DFT results

Q: What does HSE give for Ag$_8$Ti (I4/mmm)?
A: The calculated band gap is 0.00 eV.

Q: What does HSE03 give for a slab model of the (0001) surface of CoCu$_4$ (slab thickness ca. 10 Å, Miller indices {111} in the underlying cubic lattice, Ru substitution at the outermost Cu positions)?
A: The calculated band gap is 0.00 eV.

Task: estimate the HSEsol result for a two-dimensional structure of SbTe$_2$Ti$_2$ (R-3m) (thickness of 3 layers).
Answer: calculated band gap 0.00 eV

Task: estimate the HSE result for the (100) surface of Ir3Cu4Al3 (P2/m) (11.3 Å film).
Answer: calculated band gap 0.00 eV

Q: What does HSE give for the (11-20) surface of IrPd2Sn4 (R-3m) (10.5 Å film)?
A: The calculated band gap is 0.00 eV.

Q: What does HSE give for a (010)-oriented Co$_3$FePd$_3$ surface (Imm2) (5.3 Å slab)?
A: The calculated band gap is 0.00 eV.

When bulk LaRhP (phase not stated) is measured, the band gap is 0 eV (a metal, no gap).
Q: What does HSE give for the (11-20) surface of LaRhP (P63/mmc) (8.2 Å film)?
A: The calculated band gap is 0.00 eV.

Task: estimate the HSE result for Ti4SiBi2 (I4/mcm).
Answer: calculated band gap 0.00 eV

Task: estimate the HSE result for Ga$_2$GeSr$_2$ (C2/m).
Answer: calculated band gap 0.00 eV

Task: estimate the HSE result for a (100)-oriented ordered Mg$_{0.4}$Zn$_{0.6}$Te surface (I-4m2) (4.4 Å slab).
Answer: calculated band gap 3.23 eV

In the lab, Ba2MgSi2O7 (phase not stated) shows a band gap of 7.44 eV (approximate, host of Eu-doped phosphor, photoluminescence excitation).
Q: What does HSE give for melilite-type dibarium magnesium disilicate?
A: The calculated band gap is 6.29 eV.

Task: estimate the HISS result for AlCoCu$_3$ (I4mm).
Answer: calculated band gap 0.00 eV

Task: estimate the WC result for the (100) surface of BaNbRhAs2 (I-4m2) (10.2 Å film).
Answer: calculated band gap 0.00 eV

Task: estimate the HSE06+D3 result for a sheet of At (Cmce) (4 layers).
Answer: calculated band gap 1.38 eV

Task: estimate the PBEsol+DMFT result for CoPt$_8$ (I4/mmm).
Answer: calculated band gap 0.00 eV

Q: What does HSE give for RbLi2AcBiSb (C2/m)?
A: The calculated band gap is 1.17 eV.

Task: estimate the TASK result for the (100) surface of Ag8Sn3 (C2/m) (9.1 Å film).
Answer: calculated band gap 0.00 eV

Q: What does HSE give for a (110)-oriented B2 ScZn surface (11.7 Å slab)?
A: The calculated band gap is 0.00 eV.

Q: What does HSE give for CsNa$_2$RbS$_2$ (P4mm)?
A: The calculated band gap is 3.36 eV.

Task: estimate the HSE12s result for B$_2$CY (Pbam).
Answer: calculated band gap 0.00 eV

Q: What does HSE give for corundum-type Mg$_4$Nb$_2$O$_9$?
A: The calculated band gap is 5.38 eV.

Q: What does PBEsol+DMFT give for a (0001)-oriented CoMg$_2$Sn surface (P6$_3$/mmc) (8.6 Å slab)?
A: The calculated band gap is 0.00 eV.

Task: estimate the PBEsol+D3(BJ) result for the (100) surface of Ag4Al3 (Immm) (7.6 Å film).
Answer: calculated band gap 0.00 eV

Task: estimate the optPBE-vdW result for a (001) film of CeSbTe (about 9 Å thick, with Se for the outermost Te).
Answer: calculated band gap 0.00 eV

Task: estimate the evGW@r2SCAN result for BaN$_3$Sr$_2$Ta (Amm2).
Answer: calculated band gap 1.88 eV

Q: What does HSE give for a (110)-oriented BaPdTe surface (I4$_1$md) (11.4 Å slab)?
A: The calculated band gap is 1.07 eV.

Q: What does HSE give for the (101) surface of Ti2Cr (I4/mmm) (14.5 Å film)?
A: The calculated band gap is 0.00 eV.

Task: estimate the HISS result for a (110)-oriented GePd$_5$ surface (C2/m) (13.3 Å slab).
Answer: calculated band gap 0.00 eV

Q: What does GGA-PBEsol give for Cu5NiSe8 (F-43m)?
A: The calculated band gap is 0.00 eV.

Experimentally, In3Se4 (phase not stated) has an optical gap of 0.55 eV (approximate, self-doped n-type).
Task: estimate the HSE06+D3(BJ) result for a two-dimensional structure of In$_3$Se$_4$ (R-3m) (thickness of 2 layers).
Answer: calculated band gap 0.00 eV

Q: What does GLLB-SC give for a (010)-oriented AsCdGeP surface (Cc) (8.2 Å slab)?
A: The calculated band gap is 1.49 eV.

Task: estimate the optB88-vdW result for a (010)-oriented Ge$_4$Ir$_2$LaSr surface (Amm2) (11.0 Å slab).
Answer: calculated band gap 0.00 eV